Simulation summary

Within PBEsol, ordered Rb₀.₅K₀.₅AuSe (P-3m1) is found to have a c44 of 13.03 GPa, a νH of 0.334, a polycrystalline longitudinal sound velocity of 2.880 km s⁻¹, a S-wave velocity of the polycrystalline material of 1.438 km s⁻¹ and a Debye temperature ΘD from the average sound velocity of 158.7 K.